Computed values

PBEsol with a finer k-mesh on r2SCAN+rVV10 geometries gives a wurtzite AlN(0001) film sandwiched between two Ag(110) electrodes under short-circuit boundary conditions (8 cation layers thick, fcc Ag strained to match the film, abrupt interfaces, single domain) (remark: the same calculation in r2SCAN+rVV10 missed its lab check; the electrode is strained by up to 7.0%; an electrode reconstructed; includes any change in the interface's bonding) an electron barrier with polarization pointing away from the electrode minus that with it pointing toward the electrode of 1.29 eV.

r2SCAN+rVV10 predicts that the reaction N-H* + BCl3 → N-BCl2* + HCl on amorphous Si<sub>2</sub>N<sub>2</sub>O with surface coverages of 1.7 nm⁻² for NH<sub>2</sub>, 3.4 nm⁻² for OH and 3.4 nm⁻² for NH (A = 1.18 nm² per cell) (remark: not checked against measurements; its edge-sharing tetrahedra may be unusually reactive; one patch of a glass that a learned potential made; the adsorbed by-product has given its proton to another atom; the slab has a lower form) has a reaction energy from the separated reactants to the adsorbed products of -1.12 eV and a gaseous product desorption energy of 0.70 eV.

ωB97M-V//ωB97X-D3(BJ) gives gaseous Rh(OH)2⁺ (singlet, cation of: dihydroxorhodium) (remark: a ground state's spin is unsure) a relative electronic energy of the triplet (singlet = 0) of 0.10 eV and an E<sub>elec</sub>(quintet) − E<sub>elec</sub>(singlet) of 0.48 eV.

scalar-relativistic r2SCAN gives an isolated pair of neutral Si and Au atoms (lowest electronic state found) an E<sub>HOMO</sub> at R = 1.2 Å of -4.74 eV, an E<sub>HOMO</sub> at R = 1.3 Å of -4.51 eV, an E<sub>HOMO</sub> at R = 1.4 Å of -4.39 eV, an E<sub>HOMO</sub> at R = 1.5 Å of -4.33 eV, an E<sub>HOMO</sub> at R = 1.6 Å of -4.31 eV and an E<sub>HOMO</sub> at R = 1.8 Å of -4.34 eV.

r2SCAN+rVV10 predicts that a surface Rh atom (bonded to 9 Rh, and to C of the adsorbate; 0.1 Å above the adsorbate-free surface's top heavy atom; one of 6 alike) beside reacted W(CO)6 (split into C4O4W (on Rh) and 2 × CO (on Rh)) on clean Rh(111) (coverage = 1.01/nm2) (remark: other products may be lower) has a min. Rh-Rh bond distance of 2.63 Å, a max. Rh-Rh bond distance of 2.73 Å and a Rh(surface)-C(adsorbate) bond distance of 2.08 Å.

B2GP-PLYP-D3(BJ)//ωB97X-D3(BJ) predicts that the SeH + F⁺ + 2e⁻ channel in the electron ionization of gas-phase SeHF (remark: not checked against measurements) has a thermochemical onset at 0 K of 20.56 eV.

CCSD(T)//ωB97X-D3(BJ) predicts that the gas-phase ion-pair formation e⁻ + IrOCl2 → IrCl2⁺ + O⁻ + e⁻ (remark: not checked against measurements; some of this molecule's thresholds have a large triples correction) has a thermochemical onset at 0 K of 12.88 eV.

r2SCAN with spin–orbit coupling predicts that Au<sub>3</sub>Zr (space group Pmmn, No. 59) (axes labelled so that a is shorter than b) (remark: not checked against measurements) has a ballistic conductance per unit area across the (111) plane of 0.479 ×10¹⁵ S/m² and a direction-averaged specific Sharvin conductance of 0.493 ×10¹⁵ S/m².

ωB97M-V//ωB97X-D3(BJ) gives the gas-phase reaction Si(OCH3)3(CH2CH2CH3) + SiH(OSiH3)3 → Si(OCH3)2(CH2CH2CH3)(Si(OSiH3)3) + CH3OH (second reactant: a molecular model of a hydride; surface modeled: silica) (remark: not checked against measurements) a Δ‡H at 298 K (singlet PES, referenced to separated reactants) of 242.8 kJ mol⁻¹.

B2GP-PLYP-D3(BJ)//ωB97X-D3(BJ) predicts that the gas-phase DEA reaction GeHFCl + e⁻ → GeFCl + H⁻ (remark: not checked against measurements) has a thermochemical onset at 0 K of 0.60 eV.

RPBE//r2SCAN+rVV10 predicts that an inhibitor layer of (diethylamino)trimethylsilane (bound by SiMe3(NEt2) → SiC7H18N* + ½ H2) on bare W(110) (1.48 nm² cell) (remark: r2SCAN+rVV10 missed its lab check on layers' densities and losses; its electronic state is in doubt) has an incremental reaction energy per molecule from 2 to 2.7 molecules per nm² of 1.59 eV.

r2SCAN predicts that an H atom (neighbours Ga at 1.67 Å (which has 3 O), Ga at 1.88 Å (3 O); nearest O at 2.71 and 2.72 Å) at an O vacancy holding one H (charge 0; as H on metal; the missing O was bonded to 3 Ga; nearest metals Ga at 1.8 Å, Ga at 1.9 Å, Ga at 2.8 Å, Ga at 2.9 Å and Zn at 3.4 Å) in amorphous Ga-Zn oxide (Ga:Zn = 5:1) (remark: a learned potential made the glass; the structure isn't a minimum in HSE06; this form is never the stable one in HSE06) has a s-projected atomic spin population (PAW sphere) of 0.022 electrons.

PBEsol on HSE06 geometries predicts that a vacancy of Al in alpha-Al2O3 (space group R-3c) (charge 0, spin 3/2, about C3 symmetry, nucleus: O with 3 Al at 1.87 to 1.94 Å, with the most spin, mean of 3 alike) (remark: the ground state is unsure) has a ¹⁷O hyperfine coupling (A<sub>xx</sub> + A<sub>yy</sub> + A<sub>zz</sub>)/3 of -8.78 MHz, a uniaxial hyperfine constant b of the oxygen-17 nucleus (A∥ = a + 2b) of -30.3 MHz, a quadrupolar coupling constant χ of oxygen-17 of -8.73 MHz and a spin-up minus spin-down electron count in the atom's Voronoi cell of 0.592 electrons.

r2SCAN (VASP) predicts that Ge_Si at a triple Shockley stacking fault (3SSF) of type (5,3) on (0001) in SiC (space group P6<sub>3</sub>mc, No. 186) (4H polytype, Zhdanov stacking sequence running towards the silicon face, in the 0 charge state) (remark: not checked against measurements) has an E<sub>seg</sub> (site nearest the SF plane vs. bulk h site, negative = bound) of 0.021 eV and an E<sub>seg</sub> (lowest-energy site near the SF vs. bulk h site, negative = bound) of 0.000 eV.

r2SCAN+rVV10 gives calcium- and hafnium-codoped wurtzite Al<sub>0.67</sub>Sc<sub>0.33</sub>N, with 8.33% and 8.33% of cation sites occupied, respectively (zero pressure, one Al<sub>24</sub>Sc<sub>16</sub>Hf<sub>4</sub>Ca<sub>4</sub>N<sub>48</sub> SQS, single-domain state) (remark: this method missed its lab check; functionals disagree widely) an effective piezoelectric coefficient d33,f of a clamped film along c of 21.60 pm/V.

ωB97M-V/SMD//B3LYP-D4 with 12 explicit outer waters predicts that [Si(C<sub>4</sub>H<sub>4</sub>O<sub>6</sub>)(OH)<sub>3</sub>]⁻ = [Si(C<sub>4</sub>H<sub>3</sub>O<sub>6</sub>)(OH)<sub>3</sub>]²⁻ + H⁺ (aqueous) (ligand, in any protonation state: L-tartrate) (remark: this method missed its lab check; the method's mean absolute error on like measurements is 1.6 log units) has an acid ionization constant (pK_a) at 25 °C of -0.2 and a ΔG°_rxn(25 °C) of -0.9 kJ mol⁻¹.